DFT results

Q: What does r²SCAN give for GaVTaC (P-3m1)?
A: The ε″ (interband, 3 eV) is 16 and the ε″ (interband, 5 eV) is 11.

Task: estimate the r²SCAN result for Pt₂ScY (P2₁/m).
Answer: ε″ (interband, 0.5 eV) 47, ε″ (interband, 0.75 eV) 39, ε″ (interband, 1 eV) 30, ε″ (interband, 1.25 eV) 24, ε″ (interband, 1.5 eV) 24 and ε″ (interband, 2 eV) 17

Task: estimate the r²SCAN result for Al₂PdCr (P4/mmm).
Answer: ε″ (interband, 3 eV) 15 and ε″ (interband, 5 eV) 8.2

Task: estimate the r²SCAN result for MgNi2Zn (P4/mmm).
Answer: ε″ (interband, 3 eV) 9.1 and ε″ (interband, 5 eV) 6.2

Q: What does r²SCAN give for Pd₂Rh (Immm)?
A: The ε″ (interband, 3 eV) is 12 and the ε″ (interband, 5 eV) is 4.7.

Q: What does r²SCAN give for Cu3Au-type PbPd₃?
A: The ε″ (interband, 3 eV) is 12 and the ε″ (interband, 5 eV) is 6.5.

Q: What does r²SCAN give for AuAg₃Ca₂ (Cm)?
A: The ε″ (interband, 0.5 eV) is 68, the ε″ (interband, 0.75 eV) is 32, the ε″ (interband, 1 eV) is 16, the ε″ (interband, 1.25 eV) is 16, the ε″ (interband, 1.5 eV) is 16 and the ε″ (interband, 2 eV) is 16.

Task: estimate the r²SCAN result for Sc4Ge2O (I4/mmm).
Answer: ε″ (interband, 0.5 eV) 41, ε″ (interband, 0.75 eV) 20, ε″ (interband, 1 eV) 13, ε″ (interband, 1.25 eV) 14, ε″ (interband, 1.5 eV) 13 and ε″ (interband, 2 eV) 14

Q: What does r²SCAN give for Sc₃BiN₂ (P6₃/mmc)?
A: The ε″ (interband, 0.5 eV) is 36, the ε″ (interband, 0.75 eV) is 36, the ε″ (interband, 1 eV) is 36, the ε″ (interband, 1.25 eV) is 25, the ε″ (interband, 1.5 eV) is 17 and the ε″ (interband, 2 eV) is 9.2.

Task: estimate the r²SCAN result for Cu₂Mg₃La₂ (C2/m).
Answer: ε″ (interband, 0.5 eV) 83, ε″ (interband, 0.75 eV) 61, ε″ (interband, 1 eV) 47, ε″ (interband, 1.25 eV) 31, ε″ (interband, 1.5 eV) 24 and ε″ (interband, 2 eV) 20

Task: estimate the r²SCAN result for Au₃IrSc₄ (P4/mmm).
Answer: ε″ (interband, 3 eV) 6.4 and ε″ (interband, 5 eV) 9.4

Task: estimate the r²SCAN result for Al₅NiSc₃ (P-62m).
Answer: ε″ (interband, 0.5 eV) 45, ε″ (interband, 0.75 eV) 34, ε″ (interband, 1 eV) 28, ε″ (interband, 1.25 eV) 31, ε″ (interband, 1.5 eV) 28 and ε″ (interband, 2 eV) 22

Task: estimate the r²SCAN result for AlZn₂Ba₂ (C2/m).
Answer: ε″ (interband, 0.5 eV) 53, ε″ (interband, 0.75 eV) 35, ε″ (interband, 1 eV) 26, ε″ (interband, 1.25 eV) 21, ε″ (interband, 1.5 eV) 16 and ε″ (interband, 2 eV) 12

Q: What does r²SCAN give for InZnCa₂ (P4/mmm)?
A: The ε″ (interband, 0.5 eV) is 160, the ε″ (interband, 0.75 eV) is 44, the ε″ (interband, 1 eV) is 15, the ε″ (interband, 1.25 eV) is 9.6, the ε″ (interband, 1.5 eV) is 12 and the ε″ (interband, 2 eV) is 11.

Task: estimate the r²SCAN result for Fe6RhPt (P4/mmm).
Answer: ε″ (interband, 3 eV) 16 and ε″ (interband, 5 eV) 6.5

Q: What does r²SCAN give for Pt₂RhCr (P4/mmm)?
A: The ε″ (interband, 3 eV) is 19 and the ε″ (interband, 5 eV) is 5.7.

Q: What does r²SCAN give for LaPt4Zn (Cmmm)?
A: The ε″ (interband, 0.5 eV) is 16, the ε″ (interband, 0.75 eV) is 38, the ε″ (interband, 1 eV) is 35, the ε″ (interband, 1.25 eV) is 28, the ε″ (interband, 1.5 eV) is 24 and the ε″ (interband, 2 eV) is 21.

Q: What does r²SCAN give for MoNi3Pd3 (P63/m)?
A: The ε″ (interband, 0.5 eV) is 116, the ε″ (interband, 0.75 eV) is 106, the ε″ (interband, 1 eV) is 78, the ε″ (interband, 1.25 eV) is 59, the ε″ (interband, 1.5 eV) is 49 and the ε″ (interband, 2 eV) is 36.

Task: estimate the r²SCAN result for InZr₂Hf (P4/mmm).
Answer: ε″ (interband, 0.5 eV) 59, ε″ (interband, 0.75 eV) 62, ε″ (interband, 1 eV) 54, ε″ (interband, 1.25 eV) 39, ε″ (interband, 1.5 eV) 30 and ε″ (interband, 2 eV) 22

Task: estimate the r²SCAN result for Cu₂ScKP₂ (P-3m1).
Answer: ε″ (interband, 0.5 eV) 0.01, ε″ (interband, 0.75 eV) 0.07, ε″ (interband, 1 eV) 0.65, ε″ (interband, 1.25 eV) 1.6, ε″ (interband, 1.5 eV) 5.8 and ε″ (interband, 2 eV) 19

Q: What does r²SCAN give for NiAu6Zn5 (Immm)?
A: The ε″ (interband, 3 eV) is 8.3 and the ε″ (interband, 5 eV) is 4.7.

Task: estimate the r²SCAN result for Cd₂Ag₃Ba (P6/mmm).
Answer: ε″ (interband, 3 eV) 5.5 and ε″ (interband, 5 eV) 4.1

Q: What does r²SCAN give for AlAgCuMg₃Y₃ (P-6)?
A: The ε″ (interband, 0.5 eV) is 61, the ε″ (interband, 0.75 eV) is 52, the ε″ (interband, 1 eV) is 32, the ε″ (interband, 1.25 eV) is 23, the ε″ (interband, 1.5 eV) is 26 and the ε″ (interband, 2 eV) is 18.

Task: estimate the r²SCAN result for GaCu₂CaSi (Imm2).
Answer: ε″ (interband, 0.5 eV) 18, ε″ (interband, 0.75 eV) 25, ε″ (interband, 1 eV) 13, ε″ (interband, 1.25 eV) 14, ε″ (interband, 1.5 eV) 18 and ε″ (interband, 2 eV) 14

Q: What does r²SCAN give for GaTi₂N MAX phase?
A: The ε″ (interband, 3 eV) is 13 and the ε″ (interband, 5 eV) is 14.

Q: What does r2SCAN+rVV10 give for Au2BiSb (Pmmn)?
A: The ε″ (interband, 3 eV) is 16 and the ε″ (interband, 5 eV) is 5.4.

Task: estimate the r²SCAN result for Cu₃RhSr₂As₄ (P-4m2).
Answer: ε″ (interband, 3 eV) 8.5 and ε″ (interband, 5 eV) 8.0

Q: What does r²SCAN give for Ni₂Ca₂Si (Immm)?
A: The ε″ (interband, 3 eV) is 8.5 and the ε″ (interband, 5 eV) is 4.4.

Q: What does r²SCAN give for ZnLa₇ (Fm-3m)?
A: The ε″ (interband, 0.5 eV) is 152, the ε″ (interband, 0.75 eV) is 96, the ε″ (interband, 1 eV) is 88, the ε″ (interband, 1.25 eV) is 50, the ε″ (interband, 1.5 eV) is 35 and the ε″ (interband, 2 eV) is 21.

Task: estimate the r²SCAN result for Co₂CrV (P4/mmm).
Answer: ε″ (interband, 3 eV) 23 and ε″ (interband, 5 eV) 8.5

Task: estimate the r²SCAN result for InIrNb (P-62m).
Answer: ε″ (interband, 3 eV) 19 and ε″ (interband, 5 eV) 13

Task: estimate the r²SCAN result for Zn₂MoHf₃ (Cmmm).
Answer: ε″ (interband, 0.5 eV) 59, ε″ (interband, 0.75 eV) 43, ε″ (interband, 1 eV) 30, ε″ (interband, 1.25 eV) 23, ε″ (interband, 1.5 eV) 20 and ε″ (interband, 2 eV) 19